According to r2SCAN, the (010) surface of monoclinic LiVTiSe<sub>4</sub> (Cm) (d<sub>slab</sub> = 5.2 Å) has a work function Φ of 5.45 eV.